Computed values

Compound; Space group; System; Functional; Result
Hf4C3N; R-3m; B substituting for C (site 2 of 2), 1 in 12; DFT (r2SCAN); N(E) within ~0.4 eV of E_F 0.133 states/eV per atom
Au (1 1 1); Fm-3m; 11.8 Å thin film; DFT-PBEsol; N(E) within ~0.2 eV of E_F 0.308 states/eV per atom
InGa2P3; Cmc2_1; -; HSE06@PBE; theoretical band gap E_g 1.92 eV
K2AgBi; Cmcm; Ge_Bi, with 25% germanium; RPBE; "net spin magnetization integrated over the cell 1 μ_B; largest on-site spin moment 0.120 μ_B"